First-principles data

DFT-LDA gives Co1 Ni1 O2 (P2/m, monoclinic) (+2.4% biaxial strain in the (001) plane) a largest spin moment on one atom of 2.249 μB, an energy relative to the unstrained cell of 11.82 meV/atom and a mean in-plane stress, positive in tension of 8.552 GPa.
DFT (PBE) gives Mn2CrCSi (I4/mcm) a largest spin moment on one atom of 1.370 μB.
PBE+U predicts that Co1 O6 Ru1 Sr3 (C2/c, monoclinic) has a largest spin moment on one atom of 2.720 μB.
PBE+U predicts that Co1 Mn1 O6 Si2 (C2/c, monoclinic) has a largest spin moment on one atom of 4.640 μB.